DFT results

Within HSE06//r²SCAN+rVV10, the reaction O(surface) + Br2(g) → 2 Br(surface) + 1/2 O2(g) on Br-substituted α-Al<sub>2</sub>O<sub>3</sub>(0001) (initially bare, 5.1 O replaced per nm², 2 Br per replaced O) (in-plane supercell area: 1.37 nm2) (remark: not checked against measurements; a rebuilt layer, which a real surface needn't reach) is found to have a coverage-averaged reaction energy, 0 → this coverage of 0.95 eV.